Computed values

Compound, Space group, System, Functional, Result
Ta2Nb5Pd, #139, -, DFT-PBEsol, computed band gap 0.00 eV
Bi3Se4, R-3m, -, optPBE-vdW, electronic DOS in a window of about ±0.4 eV centered on the Fermi energy 0.386 states/eV per atom
BaMgAu, #129, -, r2SCAN+SOC, V/N 29.9 Å³/atom
TiVMoCo, F-43m, "(110) surface, 4.2 Å film", DFT (LDA), electronic DOS in a window of about ±0.2 eV centered on the Fermi energy 1.015 states/eV per atom